First-principles data

compound	space group	system	method	remark	result
gaseous Sn(acnac)2	-	acnac: 4-methylamino-3-penten-2-onato	PBE0-D3(BJ)	-	Sn-N distance (centre to ligand) 2.227 Å; Sn-O distance (centre to ligand) 2.263 Å; intrinsic atomic orbital charge on the central Sn 0.83 e; Bader charge on the central Sn 1.35 e
c-indium(III) oxide	-	indium-site carbon, 1×10²⁰ cm⁻³ of C_In defects with charge +1, C2 host site, C relaxed into an interstitial-vacancy-like configuration, phonon scattering by free carriers ignored	r²SCAN + T-matrix and Boltzmann transport	this method missed its lab check on dopants that give free carriers; the defect's scattering is probably a little low; rough, as an atom is too loosely held to be harmonic	lattice thermal conductivity at 300 K (with only the defect's force-constant change) 8.31 W/(m K)
a-InGaZnO4:H_i	-	168-atom cell, configuration 1	DD-PBE0	a learned potential made the glass; not checked against measurements	transition level below conduction band (+1/-1, between each charge's most stable site, counting only the hydride at -1) -0.41 eV; transition level below conduction band (+1/-1, between each charge's most stable site) -0.10 eV
hexagonal lanthana	P-3m1, No. 164	complex formed by a vacant lanthanum site and oxygen-site fluorine, most stable configuration of each charge state	DD-r²SCAN	not checked against measurements	relaxation volume (charge -2, Fermi level at the valence band top) 7.1 Å³; relaxation volume (charge -2, Fermi level at the conduction band bottom) 6.1 Å³; slope of the formation energy with tensile biaxial strain in the (001) plane (charge -2, Fermi level at the valence band top) -99 meV/%; slope of the formation energy with tensile strain under uniaxial stress along [100] (charge -2, Fermi level at the valence band top, minimum over orientations) -23 meV/%; slope of the formation energy with tensile strain under uniaxial stress along [100] (charge -2, Fermi level at the valence band top, maximum over orientations) -10 meV/%
wurtzite CoO(0001) with 5.7 bridging OH per nm² (a model of cobalt's native oxide)	-	reaction O-H* + HfCl4 → O-HfCl3* + HCl at a full inhibitor layer of aniline (bound by aniline + OH* → C6H6N* + H2O; 3.6 per nm²), 1.40 nm² cell, gas at 10 Pa	transition-state theory on rev-vdW-DF2//r²SCAN+rVV10	not checked against measurements; a higher saddle may lie on the way; from a constrained structure, not a true saddle; the rate leaves out the wait in a deeper state, so may be far too fast; this method nearly closes the oxide's gap; with estimated vibrations	log10 of the net rate per site in s⁻¹, ignoring competing reactions (150 °C) 1.2; log10 of the net rate per site in s⁻¹, ignoring competing reactions (250 °C) 3.4; log10 of the net rate per site in s⁻¹, ignoring competing reactions (350 °C) 4.0
CH3N(CH2)CH3 on the Al/Rh-terminated (110) surface of RhAl	-	-	rev-vdW-DF2	this method missed its lab check	formation energy (against CH4(g), NH3(g) and H2(g)) 2.08 eV
As dangling bond (backed by two Ga and one In) with O in place of the As near the interface of Al2O3 on In0.5Ga0.5As(110)	-	d = 0.6 Å into In0.5Ga0.5As, measured from interface 1 (Al2O3 on the upper (110) face of In0.5Ga0.5As)	HISS	one site in one model; shallow levels aren't counted	stable charge across the gap of In0.5Ga0.5As 0.00 e
Ru(0001) (clean surface)	-	reaction HfCp(NMe2)3 → C11H22HfN3* + H* (by C-H scission; HfCp(NMe2)3 = (cyclopentadienyl)tris(dimethylamido)hafnium) at a full inhibitor layer of 2,2,6,6-tetramethyl-3,5-heptanedione (enol) (bound by Hthd → C11H19O2* + ½ H2; 1.9 per nm²), 1.57 nm² supercell	r²SCAN+rVV10	-	reacting C-H distance at the transition state 1.77 Å; reacting H-Ru distance at the transition state 1.84 Å; reacting C-Ru distance at the transition state 3.53 Å
indium gallium oxide (amorphous, 3 In per 1 Ga)	-	O atom (neighbours In at 2.05 Å (which has 4 O), In at 2.11 Å (6 O), In at 2.13 Å (4 O); 2.97 Å from the defect) at an O vacancy holding one H (charge -1; as H on metal; the missing O was bonded to 2 In and 1 Ga; nearest metals In at 2.0 Å, In at 2.0 Å, In at 3.4 Å, In at 3.4 Å and In at 3.5 Å)	r²SCAN ΔSCF	not checked against measurements; a learned potential made the glass; metals trap two of the electrons, and in HSE06 such forms are almost never as stable as charge +1; without the cell's charged background, about 0.2 eV higher per unit of positive charge	core-level O 1s binding-energy shift (relative to its element's mean in the defect-free film) -0.68 eV
gallium zinc oxide (amorphous, 5 Ga per 1 Zn)	-	Ga atom (bonded to 4 O at 1.85 to 1.88 Å), melt-quench model no. 2, without defects	LAK on r²SCAN geometries	such values missed their lab check; a learned potential made the glass	quadrupole coupling C_Q of ⁷¹Ga 14.5 MHz
clean TiN (100) facet	-	reaction MeSH → SMe* + H* (by S-H scission, with the H going to the surface's N; MeSH = methanethiol), 1.16 nm² supercell	r²SCAN+rVV10	-	H-N distance at the transition state (a bond that the reaction forms) 1.44 Å; S-H distance at the transition state (a bond that the reaction breaks) 1.54 Å; lower bound on the transition state's imaginary frequency 754 cm-1
polar orthorhombic (Pca21) HfO2 with In on 6.25% of the cation sites and compensating vacancies on 1.56% of the O sites	-	(111) film at +2% biaxial strain, one quasi-random Hf30In2O63 cell, single domain, axis 1 the long one and 3 along the polarization as counted from fluorite	r2SCAN meta-GGA	not checked against measurements	piezoelectric constant e33 -1.40 C/m²; piezoelectric constant e31 -2.92 C/m²; piezoelectric constant e32 -1.67 C/m²; piezoelectric constant e15 -0.47 C/m²; piezoelectric constant e24 0.52 C/m²
ZnO (P63mc) at a doping level of 1.2×10²¹ cm⁻³ (2.78% substitution of O by S)	-	periodic neutral impurities, r2SCAN lattice of the undoped host, spin-orbit coupling neglected	HSE06 on r²SCAN geometries	not checked against measurements	band velocity relative to the undoped band's (corrected for the array's band folding, conduction band, at the level that one electron per dopant would reach) 1; spectral weight kept by the unfolded band (conduction band, at the level that one electron per dopant would reach) 97 %; share of the band on S (conduction band, at the level that one electron per dopant would reach) 1.6 %; share of the band on the replaced atom before doping (conduction band, at the level that one electron per dopant would reach) 1.5 %
gaseous Ru(EtCp)2⁺	-	doublet, cation of: bis(ethylcyclopentadienyl)ruthenium	ωB97X-D3(BJ)	-	zero-point energy 7.763 eV
hydrolytic Si–N scission by H3O⁺(aq) in SiH(NH2)2-NHSiH3 (H-rich nitride/polysilazane cluster model)	-	associative attack at 1 molar etchant, with 3 more water molecules included explicitly	ωB97M-V/SMD//B3LYP-D4	this method missed its lab check; probably overstates the barrier, as another protonated group would leave first; another path, with a much lower barrier, may be taken instead; ωB97M-V's Si-N barriers are far below those from measured etch rates	Gibbs energy barrier at 25 °C (largest rise from the reactants or any minimum reached first) 59.0 kJ/mol; log10 of the Eyring rate per bond in s⁻¹ (25 °C, 1 mol/L of etchant) 2.5
Al1 Cu1 Pt2	P4/mmm, No. 123	r2SCAN lattice parameters and atomic positions	r2SCAN meta-GGA	-	ballistic conductance per area (across the (001) plane) 0.430 ×10¹⁵ S/m²; ballistic conductance per area (across the (100) plane) 0.339 ×10¹⁵ S/m²; ballistic conductance per area (across the (110) plane) 0.331 ×10¹⁵ S/m²; ballistic conductance per area (across the (101) plane) 0.405 ×10¹⁵ S/m²; ballistic conductance per area (across the (111) plane) 0.382 ×10¹⁵ S/m²